With CCSD(T)//ωB97X-D3(BJ), we obtain for the gas-phase dissociative electron attachment e⁻ + SiMe3(OiPr) → SiMe3⁻ + OiPr (remark: not checked against measurements) a thermochemical threshold at 0 K of 4.29 eV.
With HSE06 ΔSCF on r2SCAN geometries, we obtain for an O atom (of a hydroxyl; neighbours Ga at 1.93 Å (which has 5 O), In at 2.25 Å (6 O); H at 0.971 Å; 0.97 Å from the defect) at interstitial H (charge +1; as a hydroxyl; nearest metals Ga at 2.3 Å, Ga at 2.6 Å, In at 2.7 Å, Zn at 3.2 Å and In at 3.2 Å) in a-In–Ga–Zn–O with cation ratio In:Ga:Zn = 4:1:1 (remark: a learned potential made the glass; without the cell's charged background, about 0.2 eV higher per unit of positive charge) an O 1s core-level binding energy shift relative to the O average in the defect-free film of 1.49 eV.
With LAK on r2SCAN geometries, we obtain for an In atom (bonded to 4 O; to 5 O without the defect; 2.37 Å from the defect) at an O vacancy (charge 0; the missing O was bonded to 2 In and 1 Ga; nearest metals In at 1.6 Å, Ga at 1.7 Å, In at 2.4 Å, Zn at 3.3 Å and In at 3.6 Å) in a-In–Ga–Zn–O with cation ratio In:Ga:Zn = 5:1:6 (remark: such values missed their lab check, which had only other elements; a learned potential made the glass; it may ionize in a larger cell) a ¹¹⁵In quadrupolar coupling constant C_Q of -224 MHz.
Calculations on Rh on Hf's site in monoclinic HfO2 [P21/c] (charge -2, spin 1/2, about C1 symmetry, nucleus: O with 3 Hf at 2.10 to 2.21 Å and 1 Rh at 2.18 Å, 2.18 Å from the atom with the most spin) with PBEsol on HSE06 geometries yield an a_iso(¹⁷O) of -19.3 MHz, an anisotropic ¹⁷O hyperfine coupling constant b (A∥ = a + 2b) of -2.45 MHz, a CQ(¹⁷O) of -2.66 MHz and a ∫(ρ↑ − ρ↓) dV over the atom's Voronoi cell of 0.017 electrons.
Calculations on an interstitial Na atom complexed with substitutional C on the O site (Naᵢ–C_{O}) in α-quartz SiO₂ [P3₂21, trigonal] (charge 0, spin 1/2, about C1 symmetry, nucleus: O with 2 Si at 1.60 Å, 2.79 Å from the atom with the most spin) with DFT-HSE06 yield an a_iso(¹⁷O) of -4.50 MHz, an anisotropic ¹⁷O hyperfine coupling constant b (A∥ = a + 2b) of -3.20 MHz, a CQ(¹⁷O) of -5.77 MHz, an electric field gradient asymmetry parameter of 0.23, a ∫(ρ↑ − ρ↓) dV over the atom's Voronoi cell of 0.018 electrons and a net s-electron spin within the atom's projector augmented-wave sphere of 0.001 electrons.
With rev-vdW-DF2, we obtain for Ir(CH₂CH)(C₂H₄)(acac)(ads) → Ir(CH₂CH)(C₂H₄)(ads) + acac(ads) on Ir(100) (acac: acetylacetonate) (remark: the saddle has no imaginary mode on a rigid slab; the barrier may be too low, as DFT didn't follow the whole path) a stretched Ir-O bond length in the TS geometry (bond breaking) of 2.43 Å, a q_Bader(ads) at the TS of -0.52 e and a zero-point energy contribution to the forward activation barrier of 0.04 eV.
With PBEsol on HSE06 geometries, we obtain for substitutional Au on the Hf site (Au_{Hf}) in ordered Hf₀.₅Zr₀.₅O₂ [Pc, monoclinic] (polar orthorhombic phase, Hf and Zr in alternate (001) planes, charge -2, spin 1/2, about C1 symmetry, nucleus: O with 1 Zr at 2.07 Å, 1 Hf at 2.08 Å and 1 Au at 2.09 Å, 2.09 Å from the atom with the most spin) an a_iso(¹⁷O) of -55.1 MHz, an anisotropic ¹⁷O hyperfine coupling constant b (A∥ = a + 2b) of -16.5 MHz, a CQ(¹⁷O) of -4.56 MHz and a ∫(ρ↑ − ρ↓) dV over the atom's Voronoi cell of 0.107 electrons.
Calculations on SiCl₃F on the Si/Ti-terminated (0001) surface of Ti₅Si₃ with rev-vdW-DF2 (remark: the program warned about an electronic state) yield a d_min(Si–Ti), adsorbate Si to surface Ti of 2.73 Å, a d_min(Cl–Ti), adsorbate Cl to surface Ti of 2.39 Å, a F–Si bond length in the adsorbate of 1.62 Å and a r_max(Si–Cl), adsorbate-internal bonds of 2.40 Å.
With DFT-r2SCAN, we obtain for substitutional Al on the Zn site complexed with substitutional Al on the Zn site (Al_{Zn}–Al_{Zn}) in zinc-blende ZnS (in its lowest form at each charge) (remark: the pair may not be bound; not checked against measurements) a (2+/0) transition level above the valence band of 2.53 eV, a linear pressure coefficient of ε(+2/0) − E_VBM of -21 meV/GPa and a pressure coefficient of the depth of the (+2/0) charge transition level below the conduction band edge of 79 meV/GPa.
With HISS, we obtain for substitutional N on the O site (N_{O}) in hexagonal La₂O₃ (net spin 0 μB at charge +1 and 1 μB at charge 0, in a metastable form at charge 0) (remark: one charge is never the lowest (negative U); the host also self-traps holes; such values missed their lab check) a FWHM at 0 K of the luminescence from hole capture by a centre of charge 0 of 0.44 eV.
Calculations on the gas-phase dissociation La(NH2)(NMe2)2⁻ → La(NMe2)2⁻ + NH2 with ωB97M-V//ωB97X-D3(BJ) (remark: not checked against measurements) yield a dissociation energy D_0 of 3.65 eV.
Calculations on an interstitial W atom (Wᵢ) in 2H-MoSe₂ with DFT-HSE06 (remark: this charge state isn't settled) yield a distance between W and its nearest neighbor Se in the +3 charge state of 2.55 Å, a distance between W and its nearest neighbor Se in the +2 charge state of 2.55 Å and a distance between W and its nearest neighbor Se in the 0 charge state of 2.30 Å.
Calculations on gaseous AsH2(NiPr2) (name: (diisopropylamino)arsine) with ωB97M-V//ωB97X-D3(BJ) yield a N 2p contribution to the orbital from which the electron is removed in vertical ionisation of 70 %, a C 2p contribution to the orbital from which the electron is removed in vertical ionisation of 15 %, a H 1s contribution to the orbital from which the electron is removed in vertical ionisation of 9 % and an rms radius of the orbital vacated by ionization without geometry relaxation of 1.7 Å.
Calculations on an O atom (bonded to 4 In; 3.00 Å from the defect) at interstitial H (charge -1; as H on metal; nearest metals In at 1.9 Å, In at 1.9 Å, In at 3.1 Å, In at 3.3 Å and Zn at 3.4 Å) in amorphous In-Zn oxide (In:Zn = 5:1) with HSE06 on r2SCAN geometries (remark: such values missed their lab check; a learned potential made the glass; usually not the lowest form at this charge) yield a ¹⁷O quadrupolar coupling constant C_Q of 1.86 MHz.
Calculations on thermal ABC-type ALD of NiAl (A = Ni(CH₂CHCH₂)₂, B = AlCl₃, C = H₂) on Al-terminated NiAl(100) (doses: 10 Pa for 2 s then 100 Pa for 10 s then 100 Pa for 10 s, with 5 s purges) with a mean-field microkinetic model on r2SCAN+rVV10//rev-vdW-DF2 (worse than guessing on published processes) (remark: this model missed its lab check; growth from the precursor alone may be false; the model has no sink for the precursor's carbon, so any that stays limits growth; no growth of NiAl, with solid C favoured; that may be false, as this functional puts deposition too far uphill) yield a net Al GPC at 200 °C of 0.0077 atoms/nm², a net Ni GPC at 200 °C of 0.0074 atoms/nm², a net Al GPC at 400 °C of 0.0058 atoms/nm² and a net Ni GPC at 400 °C of 0.0050 atoms/nm².
With r2SCAN molecular dynamics, we obtain for the recoil ejection of Al from the surface of bare non-crystalline Al₂O₃ (kick along the outward normal to the Al atom, which has 4 Al-O bonds to the surface and lies 1.23 Å below the highest atom, 1.11 nm² cell at 0 K, one trajectory after a recoil of 19.55 eV) (remark: a learned potential made the glass) an outward normal displacement of Al at t = 4.62 fs of 0.54 Å, an outward normal displacement of Al at t = 9.54 fs of 1.07 Å, an outward normal displacement of Al at t = 14.04 fs of 1.52 Å, an outward normal displacement of Al at t = 20.08 fs of 2.05 Å, an outward normal displacement of Al at t = 27.04 fs of 2.58 Å and an outward normal displacement of Al at t = 33.41 fs of 3.03 Å.
Calculations on Ga/Y co-doped zinc-blende AlN (4.17% Ga and 4.17% Y, as fractions of cation sites) (stress-free, one quasi-random Al44Ga2Y2N48 cell) with HSE06 on r2SCAN+rVV10 geometries (remark: not checked against measurements) yield a valence band offset relative to the wurtzite phase (anion-aligned) of -0.04 eV and a LUMO level relative to the wurtzite phase's LUMO, aligned at the anions of -0.92 eV.
Calculations on an O atom (bonded to 5 Zn; 2.71 Å from the defect) at an O vacancy (charge 0; the missing O was bonded to 2 In and 2 Zn; nearest metals In at 1.5 Å, Zn at 2.0 Å, In at 2.5 Å, Zn at 2.5 Å and Zn at 3.3 Å) in amorphous In-Zn oxide (In:Zn = 1:5) with DFT-r2SCAN (remark: not checked against measurements; a learned potential made the glass; includes a lasting rearrangement of the glass; with the core hole its sign may differ) yield an initial-state ΔBE(O 1s) vs. the O mean in the defect-free film of -0.12 eV and an initial-state O 1s core-level shift (CLS) from the same atom's binding energy in the pristine structure of 0.02 eV.
With DFT-r2SCAN, we obtain for interstitial O in a non-crystalline In-Ga-Zn mixed oxide (In:Ga:Zn = 1:3:6 by moles of metal) (charge -1, with O bonded to Zn at 2.01 Å, Zn at 2.07 Å, Zn at 2.14 Å, In at 2.26 Å) (remark: a learned potential made the glass) a net charge on that O (Bader partitioning) of -1.13 e.
Calculations on the reactant complex of the gas-phase oxidative addition NbCp(CO)3 + SiH2Cl2 → NbH(SiHCl2)Cp(CO)3 (singlet) with PBE0-D3(BJ)//ωB97X-D3(BJ) (remark: not checked against measurements) yield an enthalpy minus the summed enthalpies of the isolated reactants, all at 298 K of -63.2 kJ mol⁻¹.
Calculations on the gas-phase ion-pair formation e⁻ + MoCl(NMe2) → MoCl⁻ + NMe2⁺ (rearranged) + e⁻ with B2GP-PLYP-D3(BJ)//ωB97X-D3(BJ) (remark: not checked against measurements; a ground state's spin is unsure) yield a thermochemical threshold at 0 K of 7.80 eV.
With r2SCAN molecular dynamics, we obtain for one impact of a neutral 50 eV Ar atom on bare Cu(111) slab (incident at 75° from the normal, on a line that passes 1.76 Å from Cu at the top and 1.16 Å from Cu at the top, slab at 0 K, at the moment of the greatest force on the projectile) (remark: one trajectory, not a mean) a force felt by the impacting particle of 14.2 eV/Å, a nearest-neighbour projectile–Cu separation dNN of 1.75 Å, a height of the topmost host atom minus that of the projectile of -1.67 Å and a kinetic energy carried by the projectile of 45.26 eV.
With r2SCAN on HSE06 geometries, we obtain for substitutional Mn on the Ti site (Mn_{Ti}) in anatase TiO₂ [I4₁/amd, tetragonal] (charge -1, spin 2, about D2d symmetry, nucleus: O with 2 Ti at 1.85 to 1.92 Å and 1 Mn at 2.02 Å, 2.02 Å from the atom with the most spin, mean of 4 alike) a CQ(¹⁷O) of -1.50 MHz and a ∫(ρ↑ − ρ↓) dV over the atom's Voronoi cell of 0.036 electrons.
With RPBE, we obtain for 6-atom Mg nucleus on a Rh(111) substrate (unreacted with the surface) (remark: the same calculation in r2SCAN+rVV10 missed its lab check; a larger cell may hold a lower, longer shape; the program warned about an electronic state) a heaped or upright minus flat-lying energy difference of 1.08 eV.
Calculations on the O vacancy complexed with substitutional Y on the Zr site (V_{O}–Y_{Zr}) in zircon (ZrSiO₄) (charge 0, spin 1/2, about Cs symmetry, nucleus: Si with 3 O at 1.61 to 1.62 Å, with the most spin) with DD-PBE0 on HSE06 geometries (remark: this charge is never the stable one) yield a ∫(ρ↑ − ρ↓) dV over the atom's Voronoi cell of 0.549 electrons.
Calculations on Os on Zn's site in wurtzite ZnO [P63mc] (charge +1, spin 3/2, about Cs symmetry, nucleus: O with 4 Zn at 1.97 to 1.98 Å, 3.44 Å from the atom with the most spin) with DFT-HSE06 (remark: the ground state is unsure) yield a smallest-magnitude principal value of the ¹⁷O hyperfine tensor of -8.00 MHz, an intermediate-magnitude principal value of the ¹⁷O hyperfine tensor of -8.03 MHz, a largest-magnitude principal value of the ¹⁷O hyperfine tensor of -12.2 MHz and a core-polarization contribution to the ¹⁷O isotropic hyperfine coupling constant of 0.83 MHz.
Calculations on Al on Ge's site in alpha-quartz GeO2 [P3121] (net spin 2 μB at charge +1 and 1 μB at charge 0, in a metastable form at charge 0) with DD-r2SCAN (remark: such values missed their lab check) yield a structural relaxation energy of the q = +1 state from the atomic positions of the q = 0 state of 1.36 eV, a Huang–Rhys factor on the q = +1 potential energy surface, starting from the q = 0 structure of 36, an effective phonon energy at charge +1, +1/0 configuration coordinate of 32 meV, a structural relaxation energy of the q = 0 state from the atomic positions of the q = +1 state of 1.67 eV, a Huang–Rhys factor on the q = 0 potential energy surface, starting from the q = +1 structure of 37 and an effective phonon energy at charge 0, +1/0 configuration coordinate of 41 meV.
With DFT-r2SCAN, we obtain for H at an interstitial site near the interface between HfO₂/SiO₂ and strained Si₀.₇₅Ge₀.₂₅(001) (in-plane lattice parameter of Si) (0.3 Å into the amorphous SiO2 from interface 4, the lower (001) face of Si0.75Ge0.25 against SiO2, bonded to 1 O at charge +1, bonded to 1 Si at charge -1) (remark: one site in one model; a metastable level in HSE06; its rebonding leaves an atom further out short of a bond; its depth differs with its charge; the same calculation in HSE06 missed its lab check) a trap energy ET − EV for the +1/0 transition, with respect to the Si₀.₇₅Ge₀.₂₅ valence band of 0.57 eV.
Calculations on Se occupying a lattice site of Si with additional H near the interface between a film of SiO₂ and its Si(001) substrate (3.7 Å into the Si from interface 1) with HISS (remark: one site in one model; one charge is only metastable; the same calculation in HSE06 missed its lab check) yield a (+1/0) charge transition level above the Si VBM of 1.47 eV and a (0/-1) charge transition level above the Si VBM of 1.69 eV.
Calculations on the aqueous cleavage of the Al-N bond of AlCl2(H2O)-NH2 (a cluster model of AlN) by HCl (3 further explicit waters, etchant at 1 mol/L, its parts already together, a path on which the metal first binds the new group) with DLPNO-CCSD(T)/CBS//B3LYP-D4 plus ωB97M-V/SMD solvation (remark: this method missed its lab check; includes the metal's uptake of water; the metal may hold too few waters) yield a complexation free energy at 25 °C (reactant complex minus separated reactants) of -47.7 kJ mol⁻¹, a Gibbs free energy of the first transition state (Al-Cl bond formation) relative to the separated reactants at 25 °C of -3.8 kJ mol⁻¹, a Gibbs free energy of the intermediate (bond intact, new non-water ligand on the metal) relative to the separated reactants at 25 °C of -24.5 kJ mol⁻¹, a Gibbs free energy ΔG at 25 °C of the second transition state, in which the Al–N bond breaks and H is transferred, referenced to infinitely separated reactants of 36.0 kJ mol⁻¹ and a product-complex free energy at 25 °C, referenced to the free reactants of -28.3 kJ mol⁻¹.
Calculations on SiH₂Cl₂ adsorption on AlN(0001) covered by OH on 0.75 and H₂O on 0.25 of the top Al atoms (coverage 1.00 per nm², reacted: split into SiH2Cl (on O) and Cl (unbound), 1 Si-Cl bond opened) with r2SCAN+rVV10 (remark: not checked against measurements; the slab has an unscreened polarization field; the surface is metastable, as it has a lower form; other products may be lower) yield a reaction energy for chemisorption from the gas, with reaction at the surface (negative = exothermic) of -1.34 eV.
Calculations on a surface W atom (bonded to 10 W, and to 2 C and Ru of the adsorbate; level with the adsorbate-free surface's top heavy atom) beside the adsorbed product of the step Ru(dmbd)(CO)3 → Ru(dmbd)(CO)2* + CO* (dmbd = 2,3-dimethylbutadiene) on clean (110) surface of tungsten (coverage 0.88 per nm²) with PBEsol ΔSCF on r2SCAN+rVV10 geometries (remark: its lab check passed, but had no case like this; the product may have lower forms) yield a W 4f7/2 binding energy (referenced to the Fermi level, calibrated to one measured line) of 31.23 eV and a ΔEB(W 4f7/2) relative to the substrate line of -0.16 eV.